DFT results

Crystal, Symmetry, System, Functional, Remark, Result
α-cristobalite SiO₂ (101) with silanol number αOH = 4.9 nm⁻² (single silanols), -, "C atom (in C6H19AlN3; bonded to 3 H and N; C-N 1.44 Å; one of 4 alike) of reacted Al(NMe2)3 (turned into C6H19AlN3 (with H from the slab, on O)), surface coverage 0.61 nm⁻²", r²SCAN ΔSCF on r²SCAN+rVV10 geometries, "its lab check passed, but had no case like this; other products may be lower", C 1s core-electron binding energy (CEBE) from the adsorbate-free substrate's vacuum level on a scale anchored to one measured line 291.18 eV
a-InGaZnO₄ (cooling rate 270 K/ps), -, "O atom (bonded to 2 In and 1 Zn; 3.43 Å from the defect) at interstitial H (charge -1; as a hydroxyl; nearest metals In at 2.6 Å, In at 2.7 Å, Ga at 2.8 Å, In at 2.8 Å and In at 3.0 Å)", DFT-r2SCAN, "not checked against measurements; a learned potential made the glass; metals trap two of the electrons, and in HSE06 such forms are almost never as stable as charge +1; includes a lasting rearrangement of the glass; without the cell's charged background, about 0.2 eV higher per unit of positive charge; with the core hole its sign may differ", "initial-state O 1s core-level shift (CLS) from the mean O binding energy in the defect-free film -0.64 eV; O 1s binding energy shift in the initial-state approximation, relative to the same atom without the defect 0.15 eV"
polar o-phase (Pca21) HfO₂ (011) film with 5 layers of metal ions and vacuum on both sides, -, "bulk polarization along c, pristine surfaces", HSE06 on r²SCAN+rVV10 geometries, not checked against measurements; includes the effect of the field from its faces' net charge, "surface excess energy per unit area relative to the parent crystal, averaged over both sides 1.739 J/m^2; relative energy ΔE referenced to monoclinic P21/c bulk 878.9 meV per cation"
diamond cubic silicon, Fd3̄m, "Cl–Sb defect pair (Clᵢ–Sb(Si)), total magnetic moment 0 μB for q = +2 and 1 μB for q = +1", DD-r²SCAN + one-dimensional multiphonon theory with HSE06 coupling, "one charge is never the lowest (negative U); the pair isn't bound at some charges; from an extrapolated curve; such values missed their lab check badly, and real capture can be far faster", "direct NMP hole capture cross section, 300 K, charge state +1 3.8e-18 cm²"
bare Ru(0001), -, "reaction AlMe3 → AlMe2* + Me* (AlMe3 = trimethylaluminium) at a full inhibitor layer of acetic acid (bound by AcOH → C2H3O2* + ½ H2; 7.6 per nm²), 1.57 nm² cell, gas at 10 Pa", transition-state theory on r²SCAN+rVV10, "not checked against measurements; from a constrained structure, not a true saddle; the inhibitors move aside, over an unknown barrier; with estimated vibrations", log10 of the first-order pre-exponential factor for reaction of the adsorbed species in s⁻¹ at 250 °C 13.1; log10(k/s⁻¹) from the adsorbed state at 250 °C -18.8